DFT results

Experimentally, ScSb (Fm-3m) has a cohesive energy of 774 kJ/mol, or 4.01 eV per atom (heats of formation). Calculations on ScSb in Pm-3m with DFT-r2SCAN yield a ρ of 5.84 g/cm^3, a ΔE vs. competing phases of 452 meV/atom, an atomization energy per atom of 3.95 eV/atom and a density of states at the Fermi energy of 0.78 per eV per atom.